{"compound": "silicon atom jump along the Si⁰–Ge–O pathway, where germanium replaces Si³⁺, in model A of the Si(001)–SiO₂ interface (entry 1, with Si–Si length 2.39 Å and Si–O–Si bond angle 118°)", "method": "HSE06 (CP2K, on relaxed structures, arrangements: 3)", "formation energy with the atom's chemical potential taken in crystalline Si [eV]": 3.62, "hop reaction energy (E_FS − E_IS) [eV]": -0.609}
{"compound": "Rh Σ5(210) GB with interstitial P (site 1) and a vacancy (expanded site)", "method": "PET-MAD (a learned potential, grain ang: 16, relaxed ang: 12)", "segregation energy per point defect [eV]": -1.54, "excess volume per unit area [angstrom]": 1.61}
{"compound": "Cu Σ5(210) grain boundary with S at interstitial site 1", "method": "r²SCAN", "segregation energy per point defect [eV]": -1.25, "GB energy [J/m2]": -0.39, "excess volume per unit area [angstrom]": 1.35, "specific resistance [fΩ m²]": 0.8471}
{"compound": "O on 2 ML Ni/Cu(111)", "method": "the mean of r2SCAN and BEEF-vdW", "O adsorption energy at 1/4 ML coverage [eV]": -2.47, "adsorption energy E_ads of the O added between 1/4 and 1/2 ML [eV]": -1.67, "adsorption energy of oxygen on increasing the coverage from 1/2 to 1 ML [eV]": -0.255, "energy to exchange the top two layers with adsorbed oxygen [eV/atom]": 0.00}
{"compound": "oxygen adsorbed on Hf(0001) strained by +3%", "method": "r2SCAN (our DFT code)", "O adsorption energy at 1/4 ML coverage [eV]": -6.55, "adsorption energy E_ads of the O added between 1/4 and 1/2 ML [eV]": -6.37, "perpendicular stretch frequency ν_⊥ of O adatoms at 1/4 ML [cm⁻¹]": 438}
{"compound": "C hopping along C(for Si²⁺)-O-Si²⁺ at a Si(001)/SiO2 interface, model A (across 7: Si-O-Si 138°) at -3.5% strain", "method": "HSE06 (VASP, on relaxed structures, arrangements: 3)", "formation energy with the atom's chemical potential taken in crystalline Si [eV]": -0.29, "hop reaction energy (E_FS − E_IS) [eV]": 2.94}
{"compound": "oxygen adsorbed on Au(111) strained by +3%", "method": "the mean of r2SCAN and BEEF-vdW", "O adsorption energy at 1/4 ML coverage [eV]": -0.316, "adsorption energy E_ads of the O added between 1/4 and 1/2 ML [eV]": 0.39, "adsorption energy of oxygen on increasing the coverage from 1/2 to 1 ML [eV]": 1.55, "ΔΦ at 1/4 ML [eV]": 0.68, "perpendicular stretch frequency ν_⊥ of O adatoms at 1/4 ML [cm⁻¹]": 325, "energy to exchange the top two layers with adsorbed oxygen [eV/atom]": 0.00}
{"compound": "Ga for Si in the film (site 7, with 7 Ti and 1 Si as neighbours) at a contact of amorphous Ti0.50Si0.50 on Si, sample 15", "method": "a tunnelling model on HSE06 with spin–orbit coupling", "log10 of the specific contact resistivity in Ω·cm²": -8.69}
{"compound": "a Σ5(310) grain boundary in Cu with C in hole 2 and O for its roomy atom", "method": "LDA (SIESTA, on a learned potential's structure, single-ζ)", "specific resistance [fΩ m²]": 1.490}
{"compound": "N hopping along Si⁰-Si²⁺-O at a Si(001)/SiO2 interface, model B (entry 35: Si-Si 2.42 Å, Si-O-Si 145°) at +6.0% strain", "method": "PET-MAD (a learned potential)", "hop reaction energy (E_FS − E_IS) [eV]": 4.18, "migration barrier [eV]": 4.42}
{"compound": "oxygen adlayer on a W(110) slab at +4% strain with the second metal layer replaced by Mo", "method": "PET-MAD (a learned potential)", "O adsorption energy at 1/4 ML coverage [eV]": -5.00, "adsorption energy E_ads of the O added between 1/4 and 1/2 ML [eV]": -5.10, "adsorption energy of oxygen on increasing the coverage from 1/2 to 1 ML [eV]": -4.51, "perpendicular stretch frequency ν_⊥ of O adatoms at 1/4 ML [cm⁻¹]": 467}
{"compound": "O-covered Rh(111) prepared by dosing 5 L of O₂ at 300 K", "method": "BEEF-vdW (VASP, hop ceiling: 5)", "adsorption energy of the last-adsorbed oxygen atoms [eV]": -1.69, "⟨E_ads(O)⟩ [eV]": -1.75}
{"compound": "substitutional indium impurity at the amorphous-Ti₀.₅₀Si₀.₅₀-on-Si contact (sample 11, atomic plane 1, Si site 1, first shell of 3 Ti and 3 Si)", "method": "r2SCAN (VASP, relaxed)", "E_seg relative to the bulk [eV]": -1.53, "electron barrier height shift [eV]": 0.0245, "ΔV (doped − undoped) [Å³]": 7.42}
{"compound": "S-on-Si defect in atomic layer 5 (site 4, next to 4 Si atoms) of the Si/amorphous Ti₀.₅₀Si₀.₅₀ junction, sample 1", "method": "a tunnelling model on r2SCAN (our DFT code, unrelaxed)", "log10 of the specific contact resistivity in Ω·cm²": -9.50}
{"compound": "H₃Si–SiH₃ bond insertion by Al(SH)", "method": "CCSD(T) at the basis limit", "activation barrier for insertion [kJ/mol]": 110.43, "energy of reaction [kJ/mol]": -93.65, "singlet–triplet separation of the inserting reagent [kJ/mol]": 232.27}
{"compound": "O₂ on O-covered Tc(0001) (θ_O = 3/4 ML) at a strain of -4.5%", "method": "PET-MAD (a learned potential)", "energy barrier for O₂ dissociation [eV]": 0.00, "dissociative adsorption energy of O₂ [eV]": -7.49}